Simulation summary

Calculations on S at the Σ9 (221)[1-10] symmetric tilt grain boundary in fcc Ir (substituting for Ir 0.8 Å from the boundary plane, one solute atom per 0.89 nm²) with DFT (r2SCAN) (remark: this method missed its lab check) yield a solute binding energy relative to a substitutional site in bulk Ir, negative if bound of -0.95 eV.